Computed values

When trigonal PbAs2O6 (P-31m, trigonal) is calculated with GGA-PBE, the static dielectric constant is 19.

We ran DFT-LDA on trigonal AlGa2PAs2 (P3m1, trigonal) and found that its theoretical largest gap near E_F is 0.791 eV and its theoretical HOMO-LUMO energy gap ΔE_HL is 0.791 eV.

We ran revTPSS on the t-zirconium(IV) oxide(100) surface (film 5.4 angstroms in thickness) and found that its EA is 2.0 eV. In the lab, ZrO2 (phase not stated) shows an electron affinity of 2.07 eV.

When the (11-20) surface plane of rhombohedral potassium hexafluorobromate(V) (R-3, rhombohedral) (film 3.8 angstroms in thickness) is calculated with DFT-LDA (remark: doubtful: it includes the strain energy of another functional's geometry), the surface energy γ is 0.2 J m-2.